Calculated properties

| Compound | Space group | Theory | E_form [eV/atom] |
|---|---|---|---|
| tetragonal MnPd4Pt4 intermetallic | I4/mmm | DFT-r2SCAN | -0.22 |
| orthorhombic YSe2F | Pmmm | r2SCAN+rVV10 | -2.18 |
| Y2Mn3P4 | P-3m1 | r2SCAN+rVV10 | -1.08 |
| tetragonal Mn2O(SO4) | I4_1/amd | r2SCAN+U | -1.84 |